DFT results

silicon substituted for carbon near the interface of SiO2 with the (11-20) face of 4H-SiC, site coordinated to 4 Si in the 4H-SiC layer, at a distance of 6.8 Å from interface 2 by TASK (remark: one site in one model; one charge is only metastable; the same calculation in HSE06 missed its lab check) → transition level above valence band of 4H-SiC (+2/+1) -0.31 eV